r2SCAN+SOC predicts that Mg substituting for Ag in Pt3Ag (P-6m2) (1 in 9) has a density of states N(E) averaged over approximately EF ± 0.4 eV of 0.936 states/eV per atom.
mBEEF predicts that a substitutional Hf impurity at the Zr site (HfZr) (next to 6 Au and 4 Pt) in Zr2PtAu3 (P4mm) (substitution level 1/8) has a density of states N(E) averaged over approximately EF ± 0.4 eV of 0.346 states/eV per atom.
optB88-vdW predicts that a substitutional Au impurity at the Al site (AuAl) in CsCl-type ruthenium aluminide (substitution level 1/16) has a density of states N(E) averaged over approximately EF ± 0.4 eV of 0.822 states/eV per atom.
optB88-vdW predicts that chrome carbide (Cmcm) has a density of states N(E) averaged over approximately EF ± 0.4 eV of 0.781 states/eV per atom.